Computed values

Q: What does r2SCAN with HSE06 band edges give for WC deposited on ZnS(110) (remark: this method failed a lab check: a barrier's change between two contacts on one III–V crystal; this method failed a lab check: a barrier's change between two nitrides or other such compounds on Si or Ge)?
A: The electron barrier is 0.757 eV and the hole barrier is 2.60 eV.

Q: What does r2SCAN+rVV10 give for cubic RbF(100) on hexagonal ZnS(10-10) [4H polytype]?
A: The work of separation is 0.507 J/m², the shortest distance across is 1.97 Å and the interface dipole is -2.03 eV.

Task: estimate the r2SCAN+rVV10 result for bcc V(100) on rock-salt MgO(100) (remark: this method failed a lab check: work of separation).
Answer: work of separation 2.51 J/m²

Task: estimate the r2SCAN+rVV10 result for P-6m2 MoP(0001) on R-3c Al2O3(0001), fit 2 (remark: this method failed a lab check: work of separation).
Answer: work of separation 1.82 J/m²

Task: estimate the r²SCAN result for BeGeN<sub>2</sub> (space group Pmc2<sub>1</sub>).
Answer: density 4.93 g/cm³, energy above competing phases -168 meV/atom and cohesive energy 5.06 eV/atom

Task: estimate the r²SCAN result for BiScHf2O8 (space group P2).
Answer: volume 12 Å³ per atom

Task: estimate the r2SCAN+rVV10 result for tetragonal LuPO<sub>4</sub>(110) on tetragonal SnO<sub>2</sub>(101).
Answer: work of separation 1.24 J/m², shortest distance across 2.10 Å and interface dipole 0.0261 eV

Task: estimate the r²SCAN result for V<sub>5</sub>B<sub>6</sub>(0 1 8) surface (space group Pmma).
Answer: surface energy 3.6 J/m²